Simulation summary

1. intermetallic TaAl3 [No. 139], D0₂₂ structure, compressive loading in the [001] direction, remaining stresses relaxed: RPBE σ_true (compression positive) at compressive strain ε = 0.8% 2.02 GPa, σ_true (compression positive) at compressive strain ε = 2% 5.15 GPa, σ_true (compression positive) at compressive strain ε = 4% 10.6 GPa, σ_true (compression positive) at compressive strain ε = 6% 16.1 GPa, σ_true (compression positive) at compressive strain ε = 8% 21.7 GPa, σ_true (compression positive) at compressive strain ε = 10% 26.8 GPa
2. tungsten carbide WC [No. 187], WC structure, under uniaxial compressive stress along [2-1-10]: RPBE σ_true (compression positive) at compressive strain ε = 0.8% 4.88 GPa, σ_true (compression positive) at compressive strain ε = 2% 12.8 GPa, σ_true (compression positive) at compressive strain ε = 4% 27.7 GPa, σ_true (compression positive) at compressive strain ε = 6% 44.7 GPa, σ_true (compression positive) at compressive strain ε = 8% 64.5 GPa, σ_true (compression positive) at compressive strain ε = 10% 87.3 GPa
3. TiAl [P4/mmm], L10 structure, in compression along [100], other stresses relaxed: PBEsol σ_true (compression positive) at compressive strain ε = 12% 9.69 GPa, σ_true (compression positive) at compressive strain ε = 14% 10.1 GPa, σ_true (compression positive) at compressive strain ε = 16% 9.94 GPa, σ_true (compression positive) at compressive strain ε = 18% 8.16 GPa
4. SiC [No. 216], compressive loading in the [100] direction, uniaxial stress state: RPBE σ_true (compression positive) at compressive strain ε = 12% 29.3 GPa, σ_true (compression positive) at compressive strain ε = 14% 32.6 GPa, σ_true (compression positive) at compressive strain ε = 16% 35.5 GPa, σ_true (compression positive) at compressive strain ε = 18% 38.4 GPa, σ_true (compression positive) at compressive strain ε = 20% 41.1 GPa, σ_true (compression positive) at compressive strain ε = 22% 43.6 GPa